DFT results

We ran transition-state theory on ωB97M-V//r²SCAN+rVV10 on AsH3 adsorbed on SiOCH model surface of methylated a-SiO2 (2.8 Si-CH3/nm², 1.4 OH/nm²) (A = 1.45 nm², P = 10 Pa) (remark: not checked against measurements; one patch of a glass that a learned potential made; the slab may have a lower form) and found that its log10 of the equilibrium fractional coverage by the intact molecule, ignoring reactions (250 °C) is -7.3.